Simulation summary

We ran HSE06 on r²SCAN geometries on an O atom (bonded to 4 In; 3.92 Å from the defect) at an O vacancy holding two H (charge 0; as two H on metals; the missing O was bonded to 3 In; nearest metals In at 1.8 Å, In at 2.3 Å, In at 2.4 Å, In at 3.1 Å and In at 3.3 Å) in In-Zn-O in the amorphous phase (In:Zn at. ratio 5:1) (remark: such values missed their lab check; a learned potential made the glass) and found that its oxygen-17 quadrupolar coupling C_Q is 3.01 MHz.
We ran r2SCAN on the Sn_Si-P_Si associate in quartz (silicon(IV) oxide) (#154) (in its lowest form at each charge) (remark: the supercell may bias an open shell's anisotropy; not checked against measurements) and found that its minimum principal component of the elastic dipole tensor for q = 0 (positive = expansive) is -1.5 eV, its intermediate eigenvalue of the elastic dipole tensor in charge state 0 (positive for lattice expansion) is 4.5 eV and its elastic dipole tensor, max. principal value (q = 0, > 0 for expansion) is 9.8 eV.
When the reaction Hf-N + H2 → Hf-H + H-N of one molecule with one Hf-N bond in amorphous Hf2Si2O5N2 (at one 2.41 Å bond picked as typical, with the attacked Hf bonded to 5 O and 3 N, and the leaving N to 2 Si and 2 Hf at angles of 90°, 97° and 129° to the bond) is calculated with PBE0-D3(BJ) on r²SCAN+rVV10 geometries (remark: not checked against measurements; a learned potential made the glass; the search is unsure in glasses with a metal), the pre-reactive complex energy relative to the separated reactants (free molecule and empty glass) is 0.40 eV.
When an As vacancy near the interface of pseudomorphic In0.5Al0.5As on In0.5Ga0.5As(001) (2.2 Å into the In0.5Al0.5As from interface 1, at a site bonded to 2 Al + 2 In) is calculated with r2SCAN (remark: one site in one model; the same calculation in HSE06 missed its lab check), the U_eff = E(q+1) + E(q−1) − 2E(q) at q = 0 is -0.10 eV.
We ran r2SCAN on Ti-doped m-Hf0.75Zr0.25O2 (P21/c), 3.12 cat% Ti (stress-free, one quasi-random Hf23Zr8TiO64 cell) (remark: not checked against measurements) and found that its energy relative to the polar orthorhombic Pca2_1 phase is -60.3 meV per formula unit.
When dissociation of adsorbed TaCl into adsorbed Ta and Cl on Al-terminated Al3Ta(110) precovered with 17.2 Al per nm² (1.4 nm² cell) is calculated with RPBE//rev-vdW-DF2 (remark: a lower path, on which other bonds change too, may exist; the top lies below the separated reactants or products), the transition-state energy relative to that on the clean surface, both referenced to the gas phase is 0.18 eV.
We ran LC-ωPBE-D3(BJ)/SMD//B3LYP-D4 with no outer waters on the aqueous conversion of [Co(H2PO4)3(H2O)3]⁻ (octahedral, quartet, ligand bound by 3 phosphoryl O, protonated at phosphoryl O ×6) to [Co(H2PO4)3(H2O)2]⁻ (trigonal bipyramidal, quartet, ligand bound by 3 phosphoryl O, protonated at phosphoryl O ×6) (balanced by liquid water; ligand, in any protonation state: phosphate) (remark: not checked against measurements) and found that its standard ΔG at 25 °C is 13.7 kJ/mol.
We ran HSE06 on Ge on In's site next to Mg on In's site in bixbyite In2O3 (Ia-3) (charge +1, spin 1/2, on the In site with 6 O at a mean 2.18 Å and the In site with 6 O at a mean 2.19 Å, about C1 symmetry, nucleus: In with 6 O at 2.14 to 2.27 Å, 4.59 Å from the atom with the most spin) (remark: a lower, rearranged state exists; the isotropic part lacks core polarization) and found that its smallest-magnitude principal value of the ¹¹⁵In hyperfine tensor is -56.3 MHz, its A(¹¹⁵In) principal value (second largest in magnitude) is -67.0 MHz and its largest-magnitude principal component of the indium-115 hyperfine interaction is -67.6 MHz.
We ran DD-r²SCAN on the point defect Ag_Al in aluminium nitride (AlN) (net spin 3 μB at charge +1 and 2 μB at charge 0) (remark: such values missed their lab check) and found that its emission linewidth at 0 K for electron capture by the +1 charge state is 0.46 eV and its luminescence band width at 0 K for capture of a hole by the defect with charge 0 is 0.45 eV.
When an O atom (bonded to 4 In; 2.73 Å from the defect) at an O vacancy holding one H (charge -1; as H on metal; the missing O was bonded to 3 In and 1 Zn; nearest metals In at 1.6 Å, In at 2.0 Å, Zn at 2.1 Å, In at 2.7 Å and In at 3.4 Å) in amorphous indium gallium zinc oxide with an atomic ratio of In:Ga:Zn = 5:1:3 is calculated with r2SCAN (remark: such values missed their lab check; a learned potential made the glass; it may ionize in a larger cell; metals trap two of the electrons, and in HSE06 such forms are almost never as stable as charge +1), the oxygen-17 quadrupolar coupling C_Q is 1.39 MHz and the asymmetry parameter of the nuclear quadrupole interaction is 0.60.
When the Va_O-Li_Be associate in wurtzite beryllium monoxide (in its lowest form at each charge) is calculated with HSE06 (remark: not checked against measurements), the hydrostatic strain-induced shift in formation energy for charge state q = 0 at ΔV/V = -1.5% is 87 meV, the hydrostatic strain-induced shift in formation energy for charge state q = 0 at ΔV/V = +1.5% is -94 meV, the strain-induced shift in formation energy under -2% in-plane biaxial strain on (001), charge state q = 0 is 171 meV, the strain-induced shift in formation energy under +2% in-plane biaxial strain on (001), charge state q = 0 is -240 meV, the formation energy at -1% strain under [100] uniaxial stress relative to the unstrained crystal, charge state 0, energetically most favourable orientation is 31 meV and the formation energy at +1% strain under [100] uniaxial stress relative to the unstrained crystal, charge state 0, energetically most favourable orientation is -53 meV.
We ran r2SCAN on a Ga atom (with a share of the trapped electrons; neighbours O at 1.86, 1.88 and 1.95 Å; nearest metal Ga at 2.60 Å; 1.54 Å from the defect) at an O vacancy (charge 0; the missing O was bonded to 1 In and 2 Ga; nearest metals Ga at 1.5 Å, Ga at 1.7 Å, In at 2.7 Å, Ga at 3.3 Å and Zn at 3.6 Å) in amorphous indium gallium zinc oxide with an atomic ratio of In:Ga:Zn = 3:2:1 (remark: such values missed their lab check; a learned potential made the glass; the sign means little, as η is near 1) and found that its gallium-71 quadrupolar coupling C_Q is 19.0 MHz and its asymmetry parameter of the nuclear quadrupole interaction is 0.86.
We ran r²SCAN on r²SCAN+rVV10 geometries on a Zn atom (bonded to 3 Co of the surface) of the adsorbed product of the step ZnEt* → Zn* + Et* (earlier: ZnEt2 dissociates at its bond to Et) on pristine cobalt (0001) substrate (coverage 1.19 per nm²) (remark: the product may have lower forms) and found that its ground-state Bader charge of Zn is 0.08 e, its Zn Bader charge (core-hole state, incl. hole charge) is 0.23 e and its Bader electron gain ΔN of the adsorbate in response to core ionization (overestimates the transferred charge) is 0.84.
We ran harmonic transition-state theory on r²SCAN+rVV10//rev-vdW-DF2 on the reaction Ru(tmm)(CO)3* → Ru(CH2C(CH)CH2)(CO)3* + H* on Al-terminated RuAl(100) precovered with 1.9 tmm per nm² (1.61 nm² cell, tmm: trimethylenemethane) (remark: the same calculation in rev-vdW-DF2 missed its lab check on clean surfaces' barriers; may be too fast, as any rise to the separated fragments isn't counted) and found that its log10 of the forward rate coefficient in s⁻¹ at 200 °C is 1.2 and its log10 of the forward rate coefficient in s⁻¹ at 300 °C is 3.4.
When the recoil ejection of HfF from the surface of m-HfO2(-111) surface, modified from bare by replacing O with 2 F (1.5 nm⁻²) (kick along the outward normal to the group HfF as a whole with ligands that it shared with its neighbours, which has 6 Hf-O and 1 F-Hf bonds to the surface and whose Hf lies 1.93 Å below the highest atom, 1.31 nm² cell at 0 K, one trajectory after a recoil of 25.41 eV, the departing fragment being the kicked atoms with any ligands that hung on them, less any that have broken away) is calculated with r²SCAN molecular dynamics, the out-of-plane kinetic energy of the departing fragment at 90.25 fs is 8.59 eV, the out-of-plane kinetic energy of the departing fragment at 108.13 fs is 6.57 eV, the out-of-plane kinetic energy of the departing fragment at 130.89 fs is 4.27 eV, the out-of-plane kinetic energy of the departing fragment at 155.18 fs is 4.97 eV, the out-of-plane kinetic energy of the departing fragment at 177.11 fs is 4.25 eV and the out-of-plane kinetic energy of the departing fragment at 205.31 fs is 3.54 eV.
When a Si atom (bonded to 2 N at 1.64 to 1.66 Å and 1 Si at 2.26 Å; 1.7 Å from the defect's centre; 4.6 Å into the amorphous Si3N4 from the interface at the Ga face (0001) of GaN) at an N vacancy (charge +1; 5.1 Å into the amorphous Si3N4 from the interface at the Ga face (0001) of GaN) in a stack of Si3N4 on the polar planes of GaN is calculated with PBEsol ΔSCF on HSE06 geometries (remark: atoms' shifts narrowly missed their lab check; one small model of the interface; includes a wider rearrangement of the stack; atoms move off their sites; a lower structure may be missing; the frozen core made Si's shifts 12% too large in test molecules), the Si 2p chemical shift relative to the same atom in the absence of the defect is -0.13 eV, the Si 2p initial-state shift referenced to the same atom without the defect is 0.42 eV and the final-state contribution to the Si 2p core-level shift relative to the same atom without the defect is -0.55 eV.